Simulation summary

[DD-RSH-CAM] C₆H₄BrNO (space group P2₁), pressure: 3 GPa: theoretical minimum vertical band gap = 3.760 eV